manganese metasilicate (C2/c, monoclinic); HSE06 hybrid DFT; calculated bandgap: 4.21 eV
KRu2S2 (I4/mmm); r2SCAN meta-GGA; E_f: -0.68 eV atom⁻¹
TaW2Ge (P4/nmm); r2SCAN meta-GGA; incompressibility: 226 GPa
BaLa2Pt2Ga3 (R-3m); r²SCAN+rVV10; density: 7.98 g/cc; cohesive energy of the solid: 4.93 eV atom⁻¹; density of states at the Fermi level: 0.768 per eV per atom
NiVO4 (Cmcm, orthorhombic); r²SCAN+U; V/N: 11.2 Å³ per atom
Mg7Ni4V4O17 (P1, triclinic); HSE06 hybrid DFT; calculated minimum direct band gap: 2.85 eV; density: 4.68 g/cc; E_hull (compound itself excluded from the hull): 81 meV atom⁻¹
Y7Pd2Au (Cmc21, orthorhombic); r2SCAN meta-GGA; density: 6.22 g/cc; E_hull (compound itself excluded from the hull): 20 meV atom⁻¹; cohesive energy of the solid: 4.62 eV atom⁻¹; density of states at the Fermi level: 0.94 per eV per atom
AgCu2TaTe4 (P-42m, tetragonal); DD-r²SCANH with spin-orbit coupling; calculated bandgap: 1.80 eV
Zr5Ge4 (P63/mcm), interstitial O; DFT-LDA; O–host binding energy for a single guest atom: 2.63 eV; excess volume of the cell with one added O atom over the pristine cell: 10.4 Å^3; ΔM_tot of the cell on adding one O atom: 0.00 μ_B
Bi2ThO4Te (P4/mmm); r²SCAN+rVV10; total magnetic moment per atom: 0.00 μ_B/atom
MnCo2B (Pnma); r2SCAN meta-GGA; E_hull (compound itself excluded from the hull): 16 meV atom⁻¹; density of states at the Fermi level: 0.41 per eV per atom
Pt3Si (Pm-3m); r2SCAN meta-GGA; E_f: -0.48 eV atom⁻¹; vs experimental value: Pt3Si (phase not stated): formation enthalpy = -211 kJ/mol (298 K)
MnAl2Ge (P4/nmm), (112) surface; r2SCAN meta-GGA; surface formation energy: 0.91 J/m^2
Nb2Ni3Si Laves phase; GGA-PBEsol; shear modulus G: 113 GPa; tensile modulus: 291 GPa
Au2Ti6N5 (P4/mmm, tetragonal); r2SCAN meta-GGA; V/N: 12.0 Å³ per atom
NbSeS (Pnma, orthorhombic); r²SCAN+rVV10; density: 5.34 g/cc; E_hull (compound itself excluded from the hull): 12 meV atom⁻¹; cohesive energy of the solid: 5.30 eV atom⁻¹; density of states at the Fermi level: 0.42 per eV per atom